{"formula": "excess chlorine atom in a-Ru70Ta30", "case": "in one cell, at the highest saddle of the easiest endless path, with nearby atoms Ru 2.29, Ru 2.37, Ta 2.38, Ta 2.42, Ru 2.48, Ru 2.68, Ta 3.01 Å away", "xc": "r²SCAN", "remark": "a learned potential made the glass", "ν_imag of Cl, frozen host, lowest of three modes [cm^-1]": 83, "intermediate of the three vibrational eigenfrequencies of the Cl atom in a static host [cm^-1]": 265, "Cl vibrational frequency (frozen host, highest of three modes) [cm^-1]": 357}